Calculated properties

| formula | symmetry | functional | result | expt. |
|---|---|---|---|---|
| NaCl-type InSb | - | r2SCAN+rVV10 | formation energy -0.06 eV per atom | InSb (F-43m): formation enthalpy -7.44 kcal/mol (298 K) |
| YCdSi | P6̄m2 | r²SCAN | net magnetic moment 0.00 μB per atom | - |
| GaGeTe₃ | R3̄ | HSE06 | theoretical band gap 0.75 eV | - |
| InSe | C2/m | r2SCAN+rVV10 | hole mass in the heaviest direction 5.56 mₑ; holes' distance to the next band at their edge 0.15 eV; electrons' least distance to the next band, among the states near their edge 0.56 eV; holes' least distance to the next band, among the states near their edge 0.06 eV; distance from the electrons' edge to the other spin's 0.00 eV; distance from the holes' edge to the other spin's 0.00 eV | InSe (γ, R3m): hole mass 0.73 m_e (in the basal plane, photoluminescence) |